Crystal; Symmetry; Theory; Remark; Result
Tb2ZrSe5; Pnma; r2SCAN; -; "electron density of states mass 0.85 m_e; effective density of conduction states at 300 K 2e+19 per cm³; distance to the next conduction band 0.21 eV; hole mass 0.58 m_e; hole density of states mass 0.56 m_e; effective density of valence states at 300 K 1.1e+19 per cm³"
tetragonal MoNi5Zn4; P4/mmm, No. 123; r2SCAN; -; "colour CIELAB (L*) 82; colour CIELAB (a*) -1; colour CIELAB (b*) 10; colour CIELAB (C*) 10"
hexagonal BaCu; P6_3/mmc, No. 194; r²SCAN+rVV10; -; resistivity times mean free path along worst axis 37.1 ×10⁻¹⁶ Ω m²
cubic ZrFeCo4; F-43m, No. 216; r2SCAN; metallic, and in good metals electrons carry most of the heat; "bulk over shear modulus 2.53; longitudinal sound speed 5.80 km/s; transverse sound speed 2.95 km/s; mean sound speed 3.30 km/s; Debye temperature 421 K; minimum lattice thermal conductivity 1.2 W/(m K)"
monoclinic ordered LaNiIn0.5Al0.5; Cm, No. 8; r2SCAN; -; "mean Bader basin volume (La) 23.6 Å³; mean Bader basin volume (Ni) 19.8 Å³; mean Bader basin volume (In) 27.2 Å³; mean Bader basin volume (Al) 17.3 Å³"
rhombohedral Li3Mg5PbSb3; R3m, No. 160; r²SCAN+rVV10; -; "energy above hull 8 meV/atom; cohesive energy 2.66 eV/atom; density 4.00 g/cm³; formation energy with spin-orbit coupling -0.549 eV/atom"
monoclinic KPd(SO4)2; C2/m, No. 12; r2SCAN; -; distance to the next valence band of its spin 0.27 eV
Zr4Zn2C; Fd-3m; r2SCAN; metallic, and in good metals electrons carry most of the heat; "bulk over shear modulus 2.24; longitudinal sound speed 5.52 km/s; transverse sound speed 2.92 km/s; mean sound speed 3.26 km/s; Debye temperature 373 K; minimum lattice thermal conductivity 0.93 W/(m K)"
TmCo2B2C; I4/mmm; r2SCAN; -; "shear modulus 87.9 GPa; Young's modulus 229 GPa; Poisson ratio 0.30; density 8.47 g/cm³; hydrostatic bulk modulus 193 GPa; universal anisotropy index 0.53"
trigonal Rb3Na2CuF9; P-3m1, No. 164; r2SCAN; -; "magnetisation 0.14 T; spin polarisation at Fermi level 0.0 %"
GdCo4B; P6/mmm; r2SCAN; -; "absorption of a small sphere in water (400 to 700 nm) 14 μm²/μm³; absorption of a small sphere in water (700 to 1350 nm) 4.6 μm²/μm³"
orthorhombic V6MoGe; Cmmm, No. 65; r2SCAN; -; "field gradient Vzz (Mo) 11.8 ×10²¹ V/m²; field gradient's asymmetry (Mo) 0.35; quadrupole coupling size (Mo) 6.28 MHz; highest NQR line (Mo) 1.84 MHz; field gradient Vzz (Ge) -2.91 ×10²¹ V/m²; field gradient's asymmetry (Ge) 0.49"
monoclinic K2NpPuS4; P2/m, No. 10; r²SCAN+rVV10; -; "electron mass (along b) 3.5 m_e; electron mass (along a) 20 m_e"
tetragonal LaAu2GaAl; P4/nmm, No. 129; r2SCAN; -; "unscreened plasma energy of free electrons 4.88 eV; least unscreened plasma energy over polarisations 3.24 eV; lowest plasmon 11.86 eV; plasmonic quality −ε1/ε2 at 633 nm 0.39; sunlight absorbed by an opaque piece 37 %; daylight through a 10 nm film 30 %"
orthorhombic Ni2O(PO4); Pnma, No. 62; r²SCAN+U; -; "states at the Fermi level per eV per atom of its element (Ni 3d) 0.22; states at the Fermi level per eV per atom of its element (P 3p) 0.006; states at the Fermi level per eV per atom of its element (O 2p) 0.21"
tetragonal Sr2RhInN; P4/mmm, No. 123; r2SCAN; -; "reflectance (450 nm) 50 %; reflectance (550 nm) 61 %; reflectance (633 nm) 64 %; reflectance (650 nm) 66 %"
Pt5ZnAl2; Cmmm; r2SCAN; -; volume 14.5 Å³ per atom
orthorhombic ZnGaSnSb3; Imm2, No. 44; r²SCAN+rVV10; -; states at the Fermi level per eV per atom of its element (Sb 5p) 0.005
monoclinic FeNb3Se10; Pm, No. 6; r²SCAN+rVV10; -; energy of formation -0.73 eV per atom
rhombohedral In2GaCrO6; R3, No. 146; r²SCAN+U; -; "nearest neighbours (Ga–O) 1.95 Å; nearest neighbours (Cr–O) 1.98 Å; nearest neighbours (In–O) 2.11 Å"
tetragonal Sc2RuZn4; P4/nmm, No. 129; r2SCAN; -; resistivity times mean free path along worst axis 66.6 ×10⁻¹⁶ Ω m²
tetragonal Ba2AuO4; I4/mmm, No. 139; r2SCAN; -; "shear modulus 48.3 GPa; Young's modulus 126 GPa; Poisson ratio 0.31; density 7.76 g/cm³; hydrostatic bulk modulus 108 GPa; universal anisotropy index 0.38"
orthorhombic Co3Ni; Pmm2, No. 25; r2SCAN; -; "reflectance (450 nm) 68 %; reflectance (550 nm) 70 %; reflectance (633 nm) 67 %; reflectance (650 nm) 67 %"
rhombohedral Sn2SeCl2; R-3m, No. 166; r²SCAN+rVV10 shifted to the HSE06 gap; -; "calculated onset above band gap 0.49 eV; onset of direct absorption at 10 per μm 2.61 eV; direct absorption at 589 nm 1.3 per μm; efficiency of an ideal solar cell 0.5 μm thick by direct absorption 20.9 %"